Calculated properties

r²SCAN run on IrSi in Pnma, orthorhombic, interstitial Ti diffusion, short axis b, intermediate axis a, long axis c finished: Bader atomic charge of titanium in the transition-state configuration = 1.53 e, transition-state titanium magnetic moment = 0 Bohr magnetons, relaxation volume at the saddle point = 20.6 Å^3, d_min(Ti-Ir) at the TS = 2.40 Å, d_min(Ti-Si) at the TS = 2.55 Å
r²SCAN run on tetragonal SrTiO3 in I4/mcm, Hg on Ti's site, charge -2, atom: Ti with 6 O at 1.80 to 2.03 Å, 3.9 Å from the defect finished: ground-state q_Bader(Ti) = 2.26 e, Δq_Bader(Ti) relative to the pristine bulk = -0.03 e
r²SCAN run on an extra Ti atom in amorphous LaAlO3, charge +2, mean over cells' lowest sites (remark: a learned potential made the glass) finished: Bader charge of Ti = 1.54 e, spin moment of the whole cell (N↑ − N↓) = 1 Bohr magnetons
r²SCAN on r²SCAN+rVV10 geometries run on hydroxylated (001) face of anatase-phase TiO2 bearing 4.7 terminal OH groups per square nanometer, surface Ti atom (bonded to 6 O; 1.5 Å below the adsorbate-free surface's top heavy atom) beside intact adsorbed Si(nPr)Cl3, at a coverage of 0.78/nm² (remark: the real surface's full reconstruction is left out) finished: Bader atomic charge q(Ti) in the electronic ground state = 2.34 e